Q: What does LC-ωPBE-D3(BJ)/SMD//B3LYP-D4 give for the aqueous oxidation of the Si-P bond of Si(OH)3-PH2 (a cluster model of phosphorus-doped silicon) by HO2⁻ (stepwise oxidative pathway, 1 M etchant, 3 added explicit waters) (remark: this method missed its lab check; the change with temperature is unreliable)?
A: The log10 of the Eyring rate constant per bond (s⁻¹) at 80 °C and 1 M etchant is 0.5.

Task: estimate the ωB97M-V/C-PCM//B3LYP-D4 result for the aqueous cleavage of the Al-O bond of Al(OH)2(H2O)-OSi(OH)3 (a cluster model of a silicate of Al) by acid hydrolysis with H3O⁺ (3 further explicit waters, etchant at 1 mol/L, hydrolysis) (remark: this method missed its lab check; the change with temperature is unreliable; the metal has fewer neighbors than in many solids, so may react far more easily than its film; the metal may hold too few waters; ωB97M-V's barriers on metals are below measured ones; forms with a further bridge, which can be much lower, were left out).
Answer: log10 of the Eyring rate constant per bond (s⁻¹) at 80 °C and 1 M etchant 4.6 and log10 of the Eyring rate constant per bond (s⁻¹) at 160 °C and 1 M etchant 6.2

Task: estimate the PBE0-D3(BJ)/SMD//B3LYP-D4 result for the aqueous cleavage of the Zn-S bond of Zn(OH)(H2O)2-SH (a cluster model of ZnS) by H3PO4 (3 further explicit waters, etchant at 1 mol/L, a path on which the metal first binds the new group) (remark: this method missed its lab check; the change with temperature is unreliable; the metal has fewer neighbors than in many solids, so may react far more easily than its film; the metal may hold too few waters; ωB97M-V's barriers on metals are below measured ones).
Answer: log10 of the Eyring rate constant per bond (s⁻¹) at 80 °C and 1 M etchant 4.1 and log10 of the Eyring rate constant per bond (s⁻¹) at 160 °C and 1 M etchant 6.0

Q: What does LC-ωPBE-D3(BJ)/SMD//B3LYP-D4 give for the aqueous cleavage of the Sn-O bond of Sn(CH3)2(OH)-OSn(OH)2CH3 (a cluster model of a tin-oxo resist) by HF2⁻ (3 additional explicit water molecules, 1 M etchant, pathway in which the metal first binds the incoming group) (remark: this method missed its lab check; the change with temperature is unreliable; the metal has fewer neighbors than in many solids, so may react far more easily than its film; the metal may hold too few waters; ωB97M-V's barriers on metals are below measured ones; forms with a further bridge, which can be much lower, were left out)?
A: The log10 of the Eyring rate constant per bond (s⁻¹) at 80 °C and 1 M etchant is 6.5.

Task: estimate the r²SCAN-D4/SMD//B3LYP-D4 result for Ta-O bond breaking by acid hydrolysis (H3O⁺, aqueous) in the TaO(OH)2-OTaO(OH)2 cluster model of Ta2O5 (microsolvated by 6 additional H2O, c(etchant) = 1 mol/L, bond hydrolysis) (remark: this method missed its lab check; the change with temperature is unreliable; the metal has fewer neighbors than in many solids, so may react far more easily than its film; the metal may hold too few waters; ωB97M-V's barriers on metals are below measured ones; forms with a further bridge, which can be much lower, were left out).
Answer: log10 of the Eyring rate constant per bond (s⁻¹) at 80 °C and 1 M etchant 3.2 and log10 of the Eyring rate constant per bond (s⁻¹) at 160 °C and 1 M etchant 5.0

Task: estimate the LC-ωPBE-D3(BJ)/SMD//B3LYP-D4 result for OH⁻-induced splitting of Zn(OH)(H2O)2-TeH (ZnTe model cluster) at its Zn–Te bond under aqueous conditions (microsolvated by 3 additional H2O, c(etchant) = 1 mol/L, bond hydrolysis) (remark: this method missed its lab check; the change with temperature is unreliable; the metal has fewer neighbors than in many solids, so may react far more easily than its film; the metal may hold too few waters; ωB97M-V's barriers on metals are below measured ones).
Answer: log10 of the Eyring rate constant per bond (s⁻¹) at 80 °C and 1 M etchant 6.6

Q: What does r²SCAN-D4/SMD//B3LYP-D4 give for H3PO4-assisted hydrolysis of the Si–H bond of the silicon cluster model Si(SiH3)F2-H in aqueous solution (3 additional explicit water molecules, 1 M etchant, associative mechanism) (remark: this method missed its lab check; the change with temperature is unreliable)?
A: The log10 of the Eyring rate constant per bond (s⁻¹) at 80 °C and 1 M etchant is 4.7 and the log10 of the Eyring rate constant per bond (s⁻¹) at 160 °C and 1 M etchant is 4.4.

Q: What does PBE0-D3(BJ)/SMD//B3LYP-D4 give for the cleavage of the Mo–O bond by H3PO4 in water for the MoO2(OH)-OMoO2OH cluster model of MoO3 (explicit solvation +1 H₂O, etchant 1 mol·L⁻¹, initial binding of the incoming group at the metal) (remark: this method missed its lab check; the change with temperature is unreliable; the metal has fewer neighbors than in many solids, so may react far more easily than its film; the metal may hold too few waters; ωB97M-V's barriers on metals are below measured ones; forms with a further bridge, which can be much lower, were left out)?
A: The log10 of the Eyring rate constant per bond (s⁻¹) at 80 °C and 1 M etchant is 9.2 and the log10 of the Eyring rate constant per bond (s⁻¹) at 160 °C and 1 M etchant is 8.1.

Task: estimate the DLPNO-CCSD(T)/CBS//B3LYP-D4 plus ωB97M-V/SMD solvation result for the oxidation of SiHF2-SiH3 (a cluster analogue of silicon) at its Si-Si linkage by H2O2 plus HCl in aqueous media (3 extra explicit H2O, preassociated etchant at 1 mol/L, multistep oxidation) (remark: this method missed its lab check; the change with temperature is unreliable).
Answer: log10 of the per-bond transition state theory rate in s⁻¹ at 80 °C with 1 M preformed etchant complex -0.2

Task: estimate the LC-ωPBE-D3(BJ)/SMD//B3LYP-D4 result for the aqueous cleavage of the Si-O bond of Si(CH=CH2)(CH3)2-OSiH3 (a cluster model of a silylated oxide or low-k film) by HF2⁻ (3 additional explicit water molecules, 1 M etchant, associative mechanism) (remark: this method missed its lab check; the change with temperature is unreliable).
Answer: log10 of the Eyring rate constant per bond (s⁻¹) at 80 °C and 1 M etchant -0.9

Q: What does PBE0-D3(BJ)/SMD//B3LYP-D4 give for the cleavage of the In–N bond by HCl in water for the In(OH)2(H2O)-NH2 cluster model of InN (with 3 extra waters treated explicitly, 1 mol L⁻¹ preassembled etchant, metal first coordinates the incoming group) (remark: this method missed its lab check; the change with temperature is unreliable; the metal has fewer neighbors than in many solids, so may react far more easily than its film; the metal may hold too few waters; ωB97M-V's barriers on metals are below measured ones)?
A: The log10 of the per-bond transition state theory rate in s⁻¹ at 80 °C with 1 M preformed etchant complex is 5.7.

Q: What does LC-ωPBE-D3(BJ)/SMD//B3LYP-D4 give for Ge–O bond cleavage in GeF3-OSiH3 (a cluster model of SiGe oxide) by HCl in aqueous solution (1 M pre-complexed etchant, +3 explicit H2O, associative route) (remark: this method missed its lab check; the change with temperature is unreliable)?
A: The log10 of the per-bond transition state theory rate in s⁻¹ at 80 °C with 1 M preformed etchant complex is 7.4.

Task: estimate the PBE0-D3(BJ)/SMD//B3LYP-D4 result for the aqueous cleavage of the Si-Br bond of Si(SiH3)3-Br (a cluster model of silicon after a halogen's etch) by HO2⁻ (keeping its O-O bond) (3 additional explicit water molecules, 1 M etchant, associative mechanism) (remark: this method missed its lab check; the change with temperature is unreliable; rough, as its top isn't a saddle).
Answer: log10 of the Eyring rate constant per bond (s⁻¹) at 80 °C and 1 M etchant 7.8

Q: What does ωB97M-V/C-PCM//B3LYP-D4 give for the aqueous cleavage of the Si-Ge bond of Si(SiH3)2(OH)-GeH3 (a cluster model of SiGe) by HF2⁻ (3 further explicit waters, etchant at 1 mol/L, associative path) (remark: this method missed its lab check; the change with temperature is unreliable; ωB97M-V's barriers for Ge and SiGe are far above those from measured etch rates)?
A: The log10 of the Eyring rate constant per bond (s⁻¹) at 80 °C and 1 M etchant is 4.3.

Q: What does PBE0-D3(BJ)/SMD//B3LYP-D4 give for the Si-Si bond scission of the silicon model cluster SiH3-SiH3 by F⁻ in water (4 additional explicit water molecules, 1 M etchant, associative mechanism) (remark: this method missed its lab check; the change with temperature is unreliable; rough, as its top isn't a saddle)?
A: The log10 of the Eyring rate constant per bond (s⁻¹) at 80 °C and 1 M etchant is -1.9.

Task: estimate the r²SCAN-D4/SMD//B3LYP-D4 result for the aqueous reaction Si(OH)F2-NHSiH3 + H3PO4 + H3O⁺ (Si–N cleavage, silicon nitride cluster model) (1 M pre-complexed etchant, +3 explicit H2O, associative route) (remark: this method missed its lab check; the change with temperature is unreliable; ωB97M-V's Si-N barriers are far below those from measured etch rates).
Answer: log10 of the per-bond transition state theory rate in s⁻¹ at 80 °C with 1 M preformed etchant complex 3.6 and log10 of the per-bond transition state theory rate in s⁻¹ at 160 °C with 1 M preformed etchant complex 3.3

Q: What does r²SCAN-D4/SMD//B3LYP-D4 give for the reaction of the silicon oxynitride model cluster Si(NH2)3-OSiH3 with aqueous H2F3⁻ to break the Si–O bond (3 additional explicit water molecules, 1 M etchant, associative mechanism) (remark: this method missed its lab check; the change with temperature is unreliable; probably overstates the barrier, as another protonated group would leave first)?
A: The log10 of the Eyring rate constant per bond (s⁻¹) at 80 °C and 1 M etchant is 0.2.

Task: estimate the r²SCAN-D4/SMD//B3LYP-D4 result for the reaction in water in which H2O2, acting with HF, oxidizes the Ge–Si bond of Ge(OH)3-SiH3 (a molecular model of SiGe) (3 extra explicit H2O, preassociated etchant at 1 mol/L, multistep oxidation) (remark: this method missed its lab check; the change with temperature is unreliable; ωB97M-V's barriers for Ge and SiGe are far above those from measured etch rates).
Answer: log10 of the per-bond transition state theory rate in s⁻¹ at 80 °C with 1 M preformed etchant complex 6.0

Task: estimate the r²SCAN-D4/SMD//B3LYP-D4 result for the breaking of the Si-O bond in Si(OH)3-OH with HF2⁻ as the aqueous etching species (6 additional explicit water molecules, 1 M etchant, associative mechanism) (remark: this method missed its lab check; the change with temperature is unreliable).
Answer: log10 of the Eyring rate constant per bond (s⁻¹) at 80 °C and 1 M etchant 4.5

Q: What does LC-ωPBE-D3(BJ)/SMD//B3LYP-D4 give for scission of the Hf–O linkage in Hf(OH)3–OAl(OH)2(H2O) (cluster representing doped or mixed HfO2) by the HF2⁻ anion in water (3 additional explicit water molecules, 1 M etchant, pathway in which the metal first binds the incoming group) (remark: this method missed its lab check; the change with temperature is unreliable; the metal has fewer neighbors than in many solids, so may react far more easily than its film; the metal may hold too few waters; ωB97M-V's barriers on metals are below measured ones; forms with a further bridge, which can be much lower, were left out)?
A: The log10 of the Eyring rate constant per bond (s⁻¹) at 80 °C and 1 M etchant is 6.3.

Task: estimate the PBE0-D3(BJ)/SMD//B3LYP-D4 result for OH⁻-induced splitting of Si(OH)2F-OSiH3 (SiO2 model cluster) at its Si–O bond under aqueous conditions (6 additional explicit water molecules, 1 M etchant, associative mechanism) (remark: this method missed its lab check; the change with temperature is unreliable).
Answer: log10 of the Eyring rate constant per bond (s⁻¹) at 80 °C and 1 M etchant 3.8

Task: estimate the ωB97M-V/C-PCM//B3LYP-D4 result for the oxidation of SiH(SiH3)F-SiH3 (a cluster analogue of silicon) at its Si-Si linkage by H2O2 plus HCl in aqueous media (3 extra explicit H2O, preassociated etchant at 1 mol/L, multistep oxidation) (remark: this method missed its lab check; the change with temperature is unreliable).
Answer: log10 of the per-bond transition state theory rate in s⁻¹ at 80 °C with 1 M preformed etchant complex -4.7

Q: What does DLPNO-CCSD(T)/CBS//B3LYP-D4 plus ωB97M-V/SMD solvation give for the aqueous cleavage of the Si-Si bond of SiF3-SiH2CH3 (a cluster model of carbon-doped silicon) by F⁻ (3 further explicit waters, etchant at 1 mol/L, associative path) (remark: this method missed its lab check; the change with temperature is unreliable)?
A: The log10 of the Eyring rate constant per bond (s⁻¹) at 80 °C and 1 M etchant is -3.3.

Q: What does PBE0-D3(BJ)/SMD//B3LYP-D4 give for OH⁻-induced splitting of Si(GeH3)(SiH3)(OH)-GeH3 (SiGe model cluster) at its Si–Ge bond under aqueous conditions (3 additional explicit water molecules, 1 M etchant, associative mechanism) (remark: this method missed its lab check; the change with temperature is unreliable; ωB97M-V's barriers for Ge and SiGe are far above those from measured etch rates)?
A: The log10 of the Eyring rate constant per bond (s⁻¹) at 80 °C and 1 M etchant is 2.9.

Task: estimate the ωB97M-V/C-PCM//B3LYP-D4 result for the cleavage of the Zr–O bond by HF in water for the Zr(OH)3-OZr(OH)3 cluster model of ZrO2 (2 additional explicit water molecules, 1 M etchant, pathway in which the metal first binds the incoming group) (remark: this method missed its lab check; the change with temperature is unreliable; the metal has fewer neighbors than in many solids, so may react far more easily than its film; the metal may hold too few waters; ωB97M-V's barriers on metals are below measured ones; forms with a further bridge, which can be much lower, were left out).
Answer: log10 of the Eyring rate constant per bond (s⁻¹) at 80 °C and 1 M etchant 1.8

Task: estimate the LC-ωPBE-D3(BJ)/SMD//B3LYP-D4 result for the aqueous oxidation of the Si-P bond of SiH2(OH)-PH2 (a cluster model of phosphorus-doped silicon) by H2SO5 (3 further explicit waters, etchant at 1 mol/L, its parts already together, multistep oxidation) (remark: this method missed its lab check; the change with temperature is unreliable; B3LYP-D4 and ωB97M-V disagree, so the saddle may be misplaced).
Answer: log10 of the per-bond transition state theory rate in s⁻¹ at 80 °C with 1 M preformed etchant complex -3.5 and log10 of the per-bond transition state theory rate in s⁻¹ at 130 °C with 1 M preformed etchant complex -2.6

Q: What does r²SCAN-D4/SMD//B3LYP-D4 give for the aqueous oxidation of the Si-Si bond of SiH2(SiH3)-SiH3 (a cluster model of silicon) by H2SO5 (3 further explicit waters, etchant at 1 mol/L, its parts already together, one-step oxidation) (remark: this method missed its lab check; the change with temperature is unreliable; another saddle is lower in this method)?
A: The log10 of the per-bond transition state theory rate in s⁻¹ at 80 °C with 1 M preformed etchant complex is -1.9 and the log10 of the per-bond transition state theory rate in s⁻¹ at 130 °C with 1 M preformed etchant complex is -1.2.

Task: estimate the PBE0-D3(BJ)/SMD//B3LYP-D4 result for the aqueous cleavage of the Ge-Ge bond of Ge(OGeH3)2(GeH3)-GeH3 (a cluster model of germanium under its native oxide) by HF (3 additional explicit water molecules, 1 M etchant, associative mechanism) (remark: this method missed its lab check; the change with temperature is unreliable; rough, as its top isn't a saddle; ωB97M-V's barriers for Ge and SiGe are far above those from measured etch rates).
Answer: log10 of the Eyring rate constant per bond (s⁻¹) at 80 °C and 1 M etchant -7.5

Task: estimate the PBE0-D3(BJ)/SMD//B3LYP-D4 result for Si-O bond breaking by F⁻(aq) in a cluster model of hydrogen silsesquioxane (SiH2(OSiH3)-OSiH3) (3 additional explicit water molecules, 1 M etchant, associative mechanism) (remark: this method missed its lab check; the change with temperature is unreliable; rough, as its top isn't a saddle).
Answer: log10 of the Eyring rate constant per bond (s⁻¹) at 80 °C and 1 M etchant 1.3

Q: What does LC-ωPBE-D3(BJ)/SMD//B3LYP-D4 give for the aqueous cleavage of the Si-O bond of Si(OH)F2-OH by H3PO4 with H3O⁺ (3 further explicit waters, etchant at 1 mol/L, its parts already together, associative path) (remark: this method missed its lab check; the change with temperature is unreliable)?
A: The log10 of the per-bond transition state theory rate in s⁻¹ at 80 °C with 1 M preformed etchant complex is 4.3 and the log10 of the per-bond transition state theory rate in s⁻¹ at 160 °C with 1 M preformed etchant complex is 4.1.

Q: What does LC-ωPBE-D3(BJ)/SMD//B3LYP-D4 give for the aqueous cleavage of the Si-O bond of Si-OH at a bridgehead of the cage Si(OSiH2O)3SiH (a cluster model of SiO2) by OH⁻ (3 additional explicit water molecules, 1 M etchant, associative mechanism) (remark: this method missed its lab check; the change with temperature is unreliable)?
A: The log10 of the Eyring rate constant per bond (s⁻¹) at 80 °C and 1 M etchant is 2.4.

Task: estimate the PBE0-D3(BJ)/SMD//B3LYP-D4 result for rupture of the Si–N bond of Si(CH3)3-NHSiH3 (a molecular model of SiCN) in water on attack by HO2⁻ (whose O–O linkage stays intact) (microsolvated by 3 additional H2O, c(etchant) = 1 mol/L, direct path without an adduct) (remark: this method missed its lab check; the change with temperature is unreliable; ωB97M-V's Si-N barriers are far below those from measured etch rates).
Answer: log10 of the Eyring rate constant per bond (s⁻¹) at 80 °C and 1 M etchant -1.3